First-principles data

Crystal & Symmetry & Method & Result \\
\hline
ScInN2 & R3m & PET-OMat-S+D3(BJ) (machine-learned potential) & elastic stiffness constant C$_{44}$ 35.48 GPa; Poisson's ratio (Hill) 0.344; aggregate compressional wave velocity V$_P$ 6.123 km/s; v$_t$ (polycrystal) 2.983 km/s; Debye temperature Θ$_D$ from the average sound velocity 404.5 K \\
α-NaFeO2-type KBiS$_2$ & - & PET-OMAD-S (machine-learned potential) & elastic stiffness constant C$_{44}$ 26.14 GPa; Poisson's ratio (Hill) 0.245; aggregate compressional wave velocity V$_P$ 3.848 km/s; v$_t$ (polycrystal) 2.236 km/s; Debye temperature Θ$_D$ from the average sound velocity 247.5 K \\
Ga$_2$AlP$_3$ & No. 119 & PET-OMAD-S (machine-learned potential) & elastic stiffness constant C$_{44}$ 57.06 GPa; Poisson's ratio (Hill) 0.268; theoretical Vickers hardness (H$_v$, empirical model) 6.628 GPa; aggregate compressional wave velocity V$_P$ 6.245 km/s; v$_t$ (polycrystal) 3.517 km/s; Debye temperature Θ$_D$ from the average sound velocity 427.6 K \\
NiCu$_2$Al & No. 216 & PBEsol & elastic stiffness constant C$_{44}$ 127.2 GPa; Poisson's ratio (Hill) 0.388 \\